DFT results

Formula, Space group, Case, Method, Remark, "Ordinary Hall effect (OHE) coefficient averaged over orientations at 295 K (weak field, negative for electrons) [×10⁻¹⁰ m³/C]"
TaS3, C2/m, "r2SCAN structure, axes b < c < a", r²SCAN + spin-orbit coupling + Boltzmann transport with a constant relaxation time, "the same calculation in r2SCAN missed its lab check on Hall coefficients for a constant mean free path; without dispersion, so weakly bound layers or chains may lie too far apart; the mean Hall coefficient's sign depends on the scattering that is assumed; may not be converged; so anisotropic that a polycrystal's value can lie far from the mean; numerically unsure, as it hardly conducts in one direction", -0.450